We ran LDA on RaHfO$_3$ [#221] and found that its Voigt–Reuss–Hill shear modulus is 113.9 GPa, its VRH-averaged elastic modulus E is 283.1 GPa, its stiffness matrix element C11 is 359.1 GPa, its stiffness matrix element C12 is 96.22 GPa and its stiffness matrix element C44 is 103.5 GPa.
We ran r2SCAN on NaCuGaBO4 [I-4] (on the lattice of CuAgGaBO4) and found that its frequency of the lowest Γ-point optical mode (negative values denote imaginary frequencies) is 51.73 cm⁻¹.